1. zircon (ZrSiO$_{4}$), tantalum on the silicon site: r²SCAN minimum Ta–O interatomic distance in charge state -3 1.89 Å, Δr(Ta) from the lattice site, q = -3 0.26 Å
2. PbZrO3 (Pbam), Ta on Zr's site: DD-RSH-CAM (remark: this charge state isn't settled) minimum Ta–O interatomic distance in charge state -4 1.94 Å, Δr(Ta) from the lattice site, q = -4 0.18 Å